DFT results

| Compound | Space group | Case | Method | Remark | Result |
|---|---|---|---|---|---|
| BaAl2ZrO6 (barium aluminum zirconium oxide) | P21/m | keeping the BaAl2TiO6 lattice | HSE03 | - | theoretical smallest direct gap 4.040 eV |
| Sr2LaTaO6 | P4/mmm | - | r2SCAN+rVV10 | doubtful: it includes the strain energy of another functional's geometry | formation energy -3.1 eV atom⁻¹ |